Ti3V2Si3 [P63/mcm] / PBEsol, at 300 K with vibrations / mean atomic volume at T = 300 K from the PBEsol functional with lattice vibrations 14.11 Å3/atom